Relaxed structures from a DFT study of Zn on Hf's site near the interface of amorphous HfO2 on amorphous InGaZn4O7

They can include metastable forms and reference structures, such as a clean host or a free molecule. Learned potentials proposed many of the starting structures, and made any amorphous part.

A periodic cell (Ga11Hf39In11O157Zn45, charge -2), relaxed in r2SCAN:
263
Lattice="11 0 0 0 11 0 0 0 26.5684" pbc="T T T"
O 4.39 8.641 0.112
O 2.953 6.485 0.637
O 10.95 7.127 0.55
In 1.465 2.533 0.85
O 6.792 8.981 0.862
O 9.714 9.51 0.877
Zn 7.339 7.109 1.076
Zn 0.15 10.797 1.063
O 6.173 5.55 1.319
Zn 5.9 1.8 1.381
Zn 2.835 8.379 1.368
O 1.277 4.501 1.461
O 1.847 9.972 1.528
In 7.981 10.537 1.547
O 5.162 10.983 1.523
Zn 4.408 6.018 1.922
O 10.857 1.585 2.051
Zn 3.326 0.065 2.155
Zn 10.16 7.928 2.163
O 7.797 1.442 2.334
Zn 5.547 9.154 2.428
O 2.62 1.868 2.485
O 5.407 3.219 2.594
O 8.892 4.122 2.695
Zn 6.914 4.366 2.696
Ga 9.296 2.359 2.794
O 8.418 7.249 2.773
O 4.252 7.822 2.824
Zn 1.47 5.177 3.212
O 3.454 5.442 3.606
O 7.045 9.944 3.556
Zn 0.989 1.841 3.732
In 3.739 3.218 3.742
O 0.107 6.495 3.661
O 10.265 9.162 3.909
O 3.976 10.59 4.018
In 9.035 5.708 4.127
Zn 5.787 0.219 4.367
O 1.72 3.534 4.45
Zn 8.196 8.666 4.422
O 9.957 1.87 4.535
Ga 3.684 7.101 4.519
O 7.076 4.875 4.633
O 2.204 8.334 4.592
Zn 10.135 10.927 4.715
Ga 0.409 7.941 4.769
O 5.022 2.054 5.043
O 1.259 0.284 5.11
Ga 2.739 10.026 5.181
Zn 6.359 3.354 5.486
O 8.268 7.191 5.669
O 5.059 7.382 5.695
Zn 1.027 4.671 5.944
O 10.028 4.943 5.868
Zn 9.553 3.053 6.122
Zn 6.523 6.132 6.118
O 8.901 10.39 6.109
O 2.321 6.049 6.365
O 6.017 10.833 6.372
O 0.07 7.923 6.568
Ga 1.17 1.331 6.668
O 7.763 2.408 6.748
Zn 4.676 1.279 6.773
Zn 5.365 8.972 6.77
Ga 7.69 0.486 6.948
O 5.344 4.49 6.894
O 3.329 9.493 6.881
O 0.45 2.978 6.95
In 9.461 6.56 7.336
O 2.85 1.114 7.398
Zn 10.204 9.559 7.37
Zn 3.701 5.277 7.505
Zn 1.974 7.609 7.587
O 0.072 0.308 7.739
O 7.619 5.519 7.975
In 6.582 3.636 8.436
O 6.347 8.315 8.354
O 5.242 1.989 8.51
Ga 2.696 10.432 8.468
O 10.644 5.499 8.739
O 9.397 8.377 8.738
O 7.709 0.244 8.76
Zn 0.658 3.85 8.756
O 1.447 9.085 8.791
O 2.618 4.117 8.916
O 3.508 6.871 8.884
Zn 3.334 2.335 9.232
Ga 0.265 0.896 9.487
Zn 4.658 8.317 9.506
Zn 5.804 0.529 9.639
O 4.245 10.231 9.568
In 6.765 6.424 9.651
O 2.078 0.749 9.831
In 7.702 9.311 9.815
O 10.745 2.569 9.909
O 5.375 4.849 10.033
In 10.94 8.915 10.301
O 7.401 3.093 10.415
O 10.109 10.865 10.425
Zn 8.327 1.351 10.478
In 3.321 5.462 10.487
Ga 10.307 5.851 10.493
O 8.459 6.057 10.906
O 6.106 7.972 10.883
O 0.584 7.071 10.978
O 4.092 2.084 11.054
O 6.972 10.988 11.136
Zn 5.609 3.325 11.395
O 8.96 8.799 11.483
In 3.413 10.971 11.517
Zn 8.444 4.214 11.705
O 10.463 4.508 11.771
O 1.646 9.745 11.776
Zn 10.808 2.576 11.893
O 3.76 6.901 12.045
O 2.327 4.534 12.116
Zn 2.093 7.9 12.091
Zn 9.277 10.581 12.262
O 9.112 1.59 12.386
Zn 2.781 2.605 12.505
O 4.796 9.753 12.513
Zn 8.318 7.339 12.581
Ga 5.181 7.956 12.651
Zn 6.396 10.834 13.017
O 1.038 1.695 13.122
O 5.15 3.999 13.169
Zn 0.55 5.436 13.156
Zn 1.036 10.713 13.445
O 3.841 0.936 13.45
O 6.565 6.988 13.452
O 8.201 4.095 13.605
Zn 3.474 5.062 13.666
O 1.389 7.146 13.694
O 10.238 9.942 13.811
O 6.636 1.651 13.87
O 9.584 6.608 13.89
Ga 8.389 2.288 14.044
Zn 6.493 5.036 14.076
O 7.304 9.588 14.226
Zn 10.739 8.091 14.381
O 2.928 3.125 14.469
Hf 4.863 2.286 14.722
O 10.958 4.228 14.667
O 4.573 8.305 14.671
O 2.124 9.791 14.74
Zn 4.063 10.305 14.656
Hf 1.084 2.606 15.135
O 9.643 1.584 15.252
Hf 9.332 5.251 15.433
O 3.183 5.873 15.381
Hf 2.531 7.803 15.381
Hf 8.875 10.298 15.399
Hf 6.586 7.868 15.53
O 7.336 5.904 15.658
O 5.195 3.87 15.976
O 4.826 0.751 16.052
O 0.653 7.613 16.122
O 8.536 8.359 16.115
O 8.253 3.695 16.208
O 7.639 0.543 16.418
O 1.283 1.19 16.524
O 10.456 9.881 16.495
O 1.766 3.654 16.746
Zn 1.395 10.267 16.723
O 5.418 6.652 16.983
O 5.967 9.185 16.956
Hf 3.382 4.827 17.14
O 2.925 8.885 17.087
O 9.767 6.029 17.229
Hf 8.829 2.056 17.373
Hf 6.625 4.739 17.4
Hf 10.249 8.074 17.524
Hf 5.967 0.145 17.639
Hf 4.495 8.049 18.112
O 10.273 3.516 18.177
O 10.314 1.019 18.324
O 3.035 6.43 18.302
Hf 1.137 2.306 18.355
O 7.373 3.051 18.404
O 4.877 4.282 18.446
O 7.713 0.505 18.846
O 7.636 5.909 18.808
O 0.246 9.497 18.759
O 2.927 1.677 18.854
O 8.721 8.746 18.862
O 4.79 9.978 18.896
O 2.248 4.085 19.086
O 5.377 1.527 19.249
Hf 9.533 5.113 19.208
O 0.325 6.978 19.288
Hf 9.47 10.649 19.577
O 5.594 7.514 19.796
Hf 4.006 3.116 19.903
Hf 1.837 5.786 20.082
Hf 7.655 7.702 20.194
Hf 7.209 2.077 20.37
Hf 1.09 8.87 20.412
Hf 4.39 0.068 20.503
O 0.746 2.049 20.482
O 8.645 3.74 20.523
O 2.422 10.404 20.541
O 10.964 4.767 20.725
O 2.756 7.639 20.683
O 9.047 1.21 20.844
O 9.025 6.499 20.907
O 5.798 3.433 21.063
O 10.927 10.426 21.122
O 3.485 4.936 21.162
O 8.395 9.567 21.286
O 6.254 0.478 21.367
O 3.497 1.677 21.43
Hf 10.151 2.779 21.493
Hf 4.68 7.471 21.646
O 4.728 9.509 21.847
Hf 1.653 0.804 21.855
O 6.733 7.999 22.104
O 10.966 8.051 22.088
O 1.39 5.984 22.329
Hf 10.2 5.932 22.448
O 5.683 5.943 22.647
O 7.673 2.489 22.681
Hf 6.641 10.029 22.654
Hf 9.878 9.928 22.845
O 10.846 1.204 22.938
O 1.67 3.24 22.914
Hf 6.433 4.082 22.877
O 1.709 9.763 23.035
Hf 2.904 4.665 23.077
O 10.271 3.964 23.177
O 8.255 5.526 23.38
O 3.579 7.398 23.372
Hf 1.545 7.748 23.466
O 8.265 10.908 23.586
O 4.581 3.526 23.655
O 8.822 8.297 23.784
O 2.303 1.052 23.864
Hf 7.101 7.086 24.058
O 5.678 0.636 24.246
Hf 0.49 2.491 24.491
O 10.951 6.744 24.486
O 6.051 8.915 24.473
Hf 7.699 1.569 24.606
O 10.774 9.705 24.739
Hf 4.028 1.912 24.843
Zn 9.091 4.184 24.845
O 2.458 5.716 24.816
O 7.152 3.635 24.947
Hf 1.818 10.45 25.024
O 9.501 2.124 25.087
O 5.604 6.158 25.269
O 2.108 8.425 25.325
Hf 3.912 7.183 25.436
O 2.353 2.977 25.589
Hf 9.843 8.108 25.621
O 10.932 4.153 25.724
O 3.641 0.054 25.793
O 8.193 6.991 25.891
Hf 5.548 10.214 26.011
O 0.786 0.906 26.087
Zn 5.895 4.426 26.234
O 7.227 0.458 26.329
O 5.058 2.647 26.387
Hf 1.081 5.658 26.359

A periodic cell (Ga11Hf39In11O157Zn45, charge +4), relaxed in r2SCAN:
263
Lattice="11 0 0 0 11 0 0 0 26.5684" pbc="T T T"
O 4.399 8.589 0.126
O 10.934 7.101 0.55
O 2.947 6.452 0.66
In 1.466 2.497 0.855
O 9.707 9.477 0.877
O 6.732 8.927 0.968
Zn 0.147 10.77 1.043
Zn 7.34 7.088 1.135
O 6.18 5.527 1.321
Zn 5.928 1.775 1.443
O 1.886 9.96 1.402
O 1.272 4.457 1.475
Zn 2.872 8.348 1.46
O 5.194 10.961 1.509
In 7.984 10.48 1.605
O 10.854 1.551 2.017
Zn 4.418 5.998 1.984
Zn 3.334 0.045 2.129
Zn 10.16 7.909 2.19
O 7.792 1.434 2.275
O 2.637 1.836 2.469
O 5.391 3.24 2.555
Zn 5.516 9.129 2.58
O 8.88 4.113 2.68
Zn 6.922 4.352 2.719
Ga 9.294 2.345 2.77
O 8.409 7.243 2.786
O 4.225 7.775 2.881
Zn 1.459 5.16 3.221
O 3.452 5.391 3.61
O 0.107 6.504 3.643
O 7.05 9.95 3.589
Zn 0.98 1.826 3.714
In 3.723 3.201 3.747
O 10.248 9.157 3.916
O 4.012 10.535 3.974
In 9.054 5.703 4.123
Zn 5.792 0.235 4.396
O 1.707 3.512 4.433
O 9.951 1.863 4.506
Zn 8.219 8.721 4.52
O 7.083 4.859 4.621
Ga 3.6 7.006 4.641
O 2.191 8.341 4.561
Zn 10.156 10.93 4.718
Ga 0.407 7.946 4.771
O 5.031 2.057 5.017
O 1.284 0.289 5.083
Ga 2.749 10.017 5.152
Zn 6.388 3.331 5.504
O 8.25 7.173 5.672
O 5.063 7.372 5.706
Zn 1.055 4.678 5.918
O 10.053 4.957 5.862
Zn 9.573 3.058 6.104
Zn 6.524 6.121 6.106
O 8.884 10.361 6.084
O 2.4 6.095 6.245
O 6.007 10.845 6.387
Ga 1.187 1.341 6.638
O 0.09 7.927 6.581
O 7.776 2.412 6.729
Zn 5.367 8.975 6.744
Zn 4.674 1.301 6.765
Ga 7.697 0.494 6.929
O 0.464 2.987 6.926
O 5.366 4.518 6.871
O 3.295 9.487 6.876
In 9.473 6.557 7.33
O 2.858 1.133 7.399
Zn 10.193 9.562 7.362
Zn 3.713 5.298 7.486
Zn 1.996 7.665 7.553
O 0.109 0.285 7.71
O 7.626 5.529 7.964
In 6.596 3.658 8.434
O 6.356 8.349 8.356
O 5.231 2.035 8.499
Ga 2.675 10.462 8.456
O 7.727 0.275 8.743
Zn 0.646 3.875 8.719
O 10.702 5.569 8.734
O 3.498 6.901 8.84
O 9.398 8.391 8.755
O 2.611 4.158 8.879
O 1.49 9.08 8.87
Zn 3.32 2.37 9.199
Ga 0.247 0.922 9.445
Zn 4.633 8.368 9.439
Zn 5.779 0.543 9.577
In 6.732 6.475 9.598
O 4.214 10.267 9.587
O 2.055 0.779 9.83
O 10.688 2.594 9.834
In 7.717 9.354 9.81
O 5.351 4.906 10.034
In 10.925 8.922 10.284
Zn 8.298 1.361 10.432
O 7.373 3.12 10.419
In 3.29 5.518 10.445
O 10.132 10.876 10.415
Ga 10.292 5.908 10.464
O 8.434 6.131 10.867
O 6.038 8.006 10.865
O 4.06 2.143 11.05
O 0.539 7.115 11.092
O 6.916 10.999 11.072
Zn 5.581 3.379 11.377
In 3.336 0.01 11.493
O 8.951 8.892 11.537
Zn 8.417 4.276 11.632
O 10.414 4.558 11.737
Zn 10.775 2.635 11.79
O 1.606 9.845 12.015
O 2.284 4.597 12.087
O 3.688 6.904 12.126
Zn 2.037 7.978 12.196
O 9.094 1.597 12.318
Zn 9.476 10.633 12.286
Zn 2.751 2.688 12.415
Zn 8.303 7.372 12.514
Ga 5.161 7.958 12.568
O 4.741 9.777 12.587
Zn 6.427 10.827 12.906
O 1.016 1.827 13.021
Zn 0.532 5.513 13.067
O 5.134 4.054 13.185
O 3.695 0.987 13.434
O 6.558 7.077 13.432
O 8.172 4.12 13.569
Zn 3.482 5.201 13.597
O 6.522 1.656 13.748
Zn 1.06 10.878 13.735
O 1.324 7.191 13.808
Ga 8.269 2.285 13.871
O 9.527 6.648 13.869
Zn 6.483 5.135 13.975
O 10.204 10.047 14.005
O 7.144 9.669 14.335
O 2.95 3.229 14.401
Zn 10.614 8.149 14.392
Zn 4.202 10.261 14.506
O 10.943 4.276 14.62
Hf 4.816 2.292 14.685
O 4.536 8.228 14.742
O 2.307 9.799 14.842
Hf 1.132 2.72 14.992
O 9.343 1.553 15.204
Hf 9.259 5.221 15.3
O 3.091 5.84 15.422
Hf 8.68 10.413 15.406
Hf 2.473 7.78 15.459
Hf 6.514 7.893 15.521
O 7.292 5.956 15.625
O 0.999 0.849 15.677
O 4.615 0.676 15.984
O 5.098 3.801 16.047
O 8.679 8.503 16.125
O 8.145 3.738 16.216
O 0.528 8.052 16.165
O 7.316 0.653 16.349
Zn 2.116 10.622 16.633
O 1.826 3.406 16.794
O 5.39 6.611 16.997
O 5.916 9.153 16.998
Hf 3.393 4.723 17.101
O 9.779 5.896 17.128
Hf 8.606 2.051 17.226
O 2.921 8.852 17.175
O 9.721 10.559 17.295
Hf 6.597 4.772 17.376
Hf 5.794 0.12 17.627
Hf 10.175 7.865 17.6
O 10.171 0.778 17.998
O 2.126 0.775 18.078
O 10.196 3.256 18.174
Hf 4.485 7.966 18.172
O 2.954 6.321 18.292
O 7.237 2.98 18.373
Hf 1.039 2.347 18.485
O 4.877 4.349 18.494
O 7.546 0.395 18.826
O 7.673 5.825 18.8
O 8.576 8.534 18.845
O 0.073 9.222 18.878
O 4.741 9.905 18.966
O 5.108 1.522 19.183
O 2.326 3.837 19.198
Hf 9.556 5.028 19.211
O 0.175 6.595 19.165
Hf 9.298 10.414 19.557
O 5.561 7.375 19.821
Hf 4.213 3.273 20.076
Hf 1.796 5.684 20.095
Hf 7.611 7.539 20.245
Hf 7.222 1.993 20.28
O 0.644 1.975 20.454
O 8.607 3.656 20.467
Hf 1.107 8.904 20.487
Hf 4.377 0.009 20.553
O 2.405 10.413 20.566
O 9.021 1.14 20.681
O 2.683 7.561 20.671
O 10.951 4.605 20.753
O 8.994 6.341 20.965
O 5.906 3.405 21.111
O 10.862 10.415 21.11
O 3.366 1.722 21.179
O 3.564 5.003 21.198
O 8.36 9.479 21.229
O 6.216 0.487 21.374
Hf 10.025 2.706 21.545
Hf 4.668 7.361 21.671
Hf 1.597 0.797 21.861
O 4.701 9.441 21.871
O 10.965 7.968 22.049
O 6.698 7.958 22.135
O 1.379 5.892 22.319
Hf 10.215 5.868 22.498
O 5.787 5.86 22.621
O 7.858 2.479 22.694
Hf 6.608 9.988 22.66
O 1.723 3.186 22.929
Hf 9.912 9.822 22.857
O 10.839 1.18 22.964
Hf 6.53 4.03 22.958
O 1.62 9.702 22.985
Hf 2.933 4.648 23.137
O 10.302 3.907 23.21
O 3.57 7.216 23.366
O 8.276 5.417 23.523
Hf 1.546 7.678 23.456
O 8.29 10.84 23.53
O 4.618 3.473 23.633
O 2.413 0.96 23.788
O 8.849 8.205 23.754
Hf 7.096 7.067 24.091
O 5.728 0.603 24.221
Hf 0.533 2.466 24.507
O 10.961 6.708 24.477
O 6.07 8.882 24.48
Hf 7.733 1.424 24.64
O 10.782 9.658 24.749
Hf 4.064 1.863 24.842
Zn 9.108 4.074 24.873
O 2.44 5.636 24.86
O 7.16 3.51 24.993
Hf 1.848 10.408 25.009
O 9.514 2.116 25.137
O 5.601 6.084 25.251
O 2.168 8.393 25.265
Hf 3.895 7.112 25.483
O 2.41 2.893 25.588
Hf 9.845 8.082 25.65
O 10.969 4.092 25.732
O 3.675 0.023 25.779
O 8.142 7.044 25.927
O 0.802 0.876 26.027
Hf 5.553 10.152 26.047
O 7.307 0.295 26.294
Zn 5.925 4.404 26.273
O 5.172 2.596 26.389
Hf 1.077 5.625 26.416

A periodic cell (Ga11Hf39In11O157Zn45), relaxed in r2SCAN:
263
Lattice="11 0 0 0 11 0 0 0 26.5684" pbc="T T T"
O 4.397 8.62 0.155
O 10.962 7.116 0.553
O 2.963 6.482 0.682
In 1.465 2.509 0.863
O 6.779 8.96 0.923
O 9.726 9.491 0.867
Zn 7.356 7.101 1.114
Zn 0.163 10.778 1.056
O 6.187 5.544 1.319
Zn 5.916 1.793 1.44
O 1.299 4.474 1.487
Zn 2.876 8.364 1.481
O 1.882 9.967 1.455
O 5.188 10.98 1.521
In 8.002 10.498 1.597
O 10.859 1.564 2.031
Zn 4.44 6.009 1.986
Zn 3.339 0.062 2.143
Zn 10.168 7.919 2.178
O 7.805 1.436 2.311
O 2.633 1.854 2.484
Zn 5.551 9.131 2.519
O 5.394 3.248 2.569
O 8.902 4.118 2.685
Zn 6.928 4.362 2.707
Ga 9.303 2.355 2.788
O 8.43 7.252 2.781
O 4.254 7.792 2.893
Zn 1.48 5.173 3.233
O 3.463 5.412 3.62
O 0.121 6.506 3.64
O 7.061 9.952 3.58
Zn 0.992 1.838 3.721
In 3.742 3.211 3.75
O 10.273 9.176 3.898
O 4.006 10.574 3.989
In 9.044 5.716 4.125
Zn 5.801 0.235 4.376
O 1.725 3.523 4.45
O 9.97 1.872 4.523
Zn 8.229 8.72 4.505
O 7.09 4.878 4.628
Ga 3.63 7.033 4.626
O 2.203 8.351 4.569
Zn 10.164 10.935 4.731
Ga 0.413 7.953 4.753
O 5.045 2.056 5.024
O 1.284 0.292 5.084
Ga 2.759 10.031 5.156
Zn 6.385 3.353 5.488
O 8.273 7.193 5.673
O 5.065 7.376 5.726
Zn 1.054 4.7 5.926
O 10.054 4.962 5.855
Zn 9.576 3.07 6.113
Zn 6.531 6.133 6.114
O 8.898 10.352 6.087
O 2.406 6.096 6.259
O 6.027 10.841 6.37
Ga 1.188 1.364 6.628
O 0.092 7.912 6.553
O 7.785 2.412 6.724
Zn 4.695 1.299 6.765
Zn 5.387 8.98 6.761
Ga 7.712 0.49 6.924
O 0.479 3.013 6.926
O 5.343 4.488 6.877
O 3.34 9.501 6.862
In 9.462 6.572 7.332
O 2.861 1.134 7.369
Zn 10.253 9.559 7.367
Zn 3.718 5.302 7.502
Zn 2.011 7.671 7.523
O 0.038 0.358 7.662
O 7.605 5.538 7.973
In 6.579 3.658 8.427
O 6.363 8.349 8.373
Ga 2.692 10.473 8.434
O 5.233 2.016 8.501
O 7.705 0.271 8.733
Zn 0.647 3.867 8.734
O 10.649 5.521 8.72
O 9.423 8.381 8.732
O 1.416 9.146 8.71
O 3.491 6.923 8.849
O 2.606 4.164 8.89
Zn 3.321 2.374 9.209
Ga 0.229 0.913 9.418
Zn 4.654 8.365 9.486
Zn 5.762 0.541 9.621
In 6.734 6.461 9.636
O 4.199 10.257 9.577
O 2.04 0.793 9.79
O 10.69 2.582 9.842
In 7.752 9.346 9.792
O 5.328 4.898 10.029
In 0 8.922 10.282
O 10.078 10.86 10.338
Zn 8.299 1.352 10.421
O 7.37 3.111 10.407
In 3.252 5.548 10.461
Ga 10.307 5.899 10.464
O 8.45 6.095 10.871
O 6.043 7.988 10.895
O 4.078 2.081 11.027
O 0.626 7.066 10.967
O 6.94 10.979 11.077
Zn 5.561 3.361 11.353
O 8.982 8.831 11.492
In 3.295 10.97 11.503
Zn 8.429 4.248 11.64
O 10.431 4.517 11.719
O 1.527 9.777 11.736
Zn 10.799 2.589 11.802
O 2.312 4.528 12.076
O 3.692 6.892 12.136
Zn 9.473 10.597 12.221
O 9.111 1.57 12.305
Zn 2.042 8.013 12.271
Zn 2.78 2.641 12.446
Zn 8.301 7.358 12.527
O 4.726 9.777 12.544
Ga 5.154 7.955 12.647
Zn 6.392 10.79 12.912
O 1.022 1.789 13.054
Zn 0.554 5.363 13.076
O 5.132 3.994 13.167
O 3.71 0.987 13.425
O 6.574 6.975 13.402
O 8.197 4.077 13.564
Zn 3.483 5.188 13.586
O 1.314 7.001 13.716
O 6.571 1.604 13.786
Zn 1.051 10.853 13.802
Ga 8.312 2.256 13.881
O 9.512 6.6 13.876
O 10.227 9.956 13.881
Zn 6.503 5.057 13.962
O 7.172 9.561 14.232
Zn 10.708 8.066 14.292
O 2.307 9.501 14.318
O 2.952 3.218 14.458
Zn 4.092 10.257 14.574
Hf 4.833 2.248 14.668
O 10.928 4.207 14.667
O 4.628 8.205 14.659
Hf 1.164 2.677 15.065
O 9.372 1.496 15.198
Hf 8.711 10.315 15.312
Hf 9.298 5.248 15.378
O 3.144 5.834 15.398
Hf 2.513 7.809 15.392
Hf 6.533 7.811 15.505
O 1.107 0.756 15.62
O 7.288 5.863 15.62
O 4.763 0.651 15.963
O 5.134 3.763 16.021
O 0.584 7.821 16.074
O 8.533 8.327 16.05
O 8.211 3.714 16.222
O 7.487 0.483 16.456
O 10.125 9.979 16.674
O 1.807 3.438 16.859
O 5.382 6.514 16.994
O 5.941 9.079 16.999
Hf 3.42 4.722 17.058
O 3.018 8.644 17.089
Hf 8.696 2.017 17.228
O 9.781 6.006 17.199
Zn 0.707 10.836 17.249
Hf 6.602 4.702 17.367
Hf 10.19 8.025 17.481
Hf 5.829 0.044 17.617
O 10.19 3.505 18.112
Hf 4.488 7.909 18.144
O 1.918 0.89 18.153
O 10.194 1.025 18.274
O 7.246 2.882 18.337
O 3.002 6.209 18.373
O 4.874 4.25 18.476
Hf 0.895 2.49 18.63
O 0.215 9.49 18.707
O 7.625 5.804 18.784
O 7.529 0.324 18.91
O 8.709 8.629 18.889
O 4.738 9.873 18.947
O 5.101 1.494 19.197
Hf 9.495 5.111 19.219
O 2.303 3.831 19.345
O 0.348 6.963 19.316
Hf 9.338 10.548 19.572
O 5.623 7.409 19.852
Hf 4.194 3.253 20.088
Hf 1.854 5.727 20.117
Hf 7.186 1.98 20.278
Hf 7.637 7.678 20.283
O 8.608 3.648 20.414
Hf 1.063 8.806 20.381
O 2.38 10.355 20.536
Hf 4.349 10.972 20.53
O 0.588 2.036 20.59
O 10.932 4.725 20.719
O 2.735 7.608 20.69
O 8.963 1.124 20.803
O 8.978 6.417 20.947
O 5.901 3.4 21.123
O 10.87 10.369 21.087
O 3.335 1.68 21.178
O 3.624 5.067 21.208
O 8.352 9.518 21.261
O 6.171 0.508 21.398
Hf 9.947 2.728 21.62
Hf 4.692 7.368 21.67
Hf 1.579 0.738 21.851
O 4.692 9.453 21.887
O 10.967 7.996 22.063
O 6.704 8.003 22.172
O 1.412 5.935 22.332
Hf 10.233 5.911 22.478
O 7.898 2.527 22.693
O 5.79 5.881 22.655
Hf 6.566 10.05 22.72
Hf 9.883 9.864 22.86
O 10.835 1.161 22.978
O 1.78 3.276 22.995
Hf 6.561 4.06 22.972
O 1.664 9.736 23.004
O 10.331 3.951 23.212
Hf 2.994 4.712 23.155
O 3.586 7.245 23.381
Hf 1.564 7.725 23.448
O 8.3 5.476 23.462
O 4.65 3.49 23.643
O 8.278 10.881 23.556
O 2.362 1.005 23.797
O 8.85 8.252 23.775
Hf 7.111 7.077 24.094
O 5.737 0.594 24.221
Hf 0.567 2.48 24.498
O 10.985 6.73 24.475
O 6.054 8.886 24.515
Hf 7.768 1.495 24.675
O 10.792 9.672 24.736
Hf 4.068 1.891 24.854
Zn 9.153 4.14 24.901
O 2.488 5.655 24.896
O 7.192 3.57 24.978
Hf 1.851 10.434 25.016
O 9.551 2.111 25.123
O 5.609 6.115 25.266
O 2.167 8.413 25.275
Hf 3.918 7.159 25.496
O 2.421 2.898 25.621
Hf 9.864 8.091 25.643
O 3.679 0.03 25.763
O 0.002 4.107 25.751
O 8.196 7.005 25.913
O 0.818 0.881 26.056
Hf 5.567 10.177 26.075
O 7.306 0.366 26.318
Zn 5.923 4.402 26.272
O 5.148 2.592 26.375
Hf 1.109 5.642 26.422
